{"formula": "PdCo3SiGe3", "sg": "Cm", "case": "Pt_Pd defect, 1/4 substitution", "xc": "GGA-PBEsol", "substitution energy [eV]": -0.05}
{"formula": "chalcopyrite copper aluminum disulfide", "case": "Te_S defect, 1/16 substitution", "xc": "SevenNet-0 (machine-learned potential)", "substitution energy [eV]": 1.47}
{"formula": "2H-niobium diselenide", "case": "Sb_Se defect, 1/36 substitution", "xc": "BEEF-vdW", "remark": "doubtful: it includes the strain energy of another functional's geometry", "substitution energy [eV]": 1.80}
{"formula": "Nb2Cr3Fe intermetallic", "sg": "R-3m", "case": "Ti_Nb defect, 1/8 substitution", "xc": "TM", "remark": "doubtful: it includes the strain energy of another functional's geometry", "substitution energy [eV]": -0.21}
{"formula": "V2Pt2SSe7", "sg": "Pm", "case": "Te substituting for Se (site 2 of 7), 1 in 14", "xc": "rVV10", "substitution energy [eV]": 0.45}
{"formula": "Cd5HgS3Se3", "sg": "P3m1", "case": "Al_Cd defect (site 1 of 5), 1/15 substitution", "xc": "MACE-MPA-0+D3(BJ) (machine-learned potential)", "substitution energy [eV]": -0.37}
{"formula": "sodium aurate", "sg": "P21/m", "case": "Li_Na defect, 1/8 substitution", "xc": "GGA-PBEsol", "substitution energy [eV]": 0.09}
{"formula": "Ta4Nb4AsP7", "sg": "Cm", "case": "Zr_Ta defect (site 2 of 4), 1/8 substitution", "xc": "r2SCAN-L", "remark": "doubtful: it includes the strain energy of another functional's geometry", "substitution energy [eV]": -0.53}
{"formula": "HfCo5 intermetallic", "sg": "F-43m", "case": "Rh_Co defect (16-fold site), 1/20 substitution", "xc": "GGA-PBEsol", "substitution energy [eV]": -0.66}
{"formula": "PdNiGe", "sg": "P4/nmm", "case": "Au substituting for Ni, 1 in 8", "xc": "PET-OMat-S (machine-learned potential)", "substitution energy [eV]": 1.29}
{"formula": "sodium mercury lead antimonide NaHgPbSb", "sg": "F-43m", "case": "Se_Sb defect, 1/8 substitution", "xc": "HSE", "substitution energy [eV]": -0.59}
{"formula": "Au6Sn2Bi", "sg": "C2/c", "case": "Mn substituting for Bi, 1 in 4", "xc": "r²SCAN", "substitution energy [eV]": -0.62}
{"formula": "Na2SrSnCl6", "sg": "R3", "case": "Ca substituting for Na (site 1 of 2), 1 in 8", "xc": "GGA-PBEsol", "substitution energy [eV]": 0.04}
{"formula": "Pb3Sn2HgSe6", "sg": "P-1", "case": "Au substituting for Pb (site 2 of 2), 1 in 9", "xc": "r2SCAN-L", "remark": "doubtful: it includes the strain energy of another functional's geometry", "substitution energy [eV]": 1.54}
{"formula": "HgZnSe2", "sg": "P3m1", "case": "Cd substituting for Zn (site 4 of 4), 1 in 12", "xc": "r2SCAN+SOC", "remark": "doubtful: it includes the strain energy of another functional's geometry", "substitution energy [eV]": 0.06}
{"formula": "cadmium zinc telluride CdZnTe2", "sg": "P1", "case": "Al_Zn defect (site 1 of 3), 1/6 substitution", "xc": "r2SCAN+SOC", "remark": "doubtful: it includes the strain energy of another functional's geometry", "substitution energy [eV]": 1.19}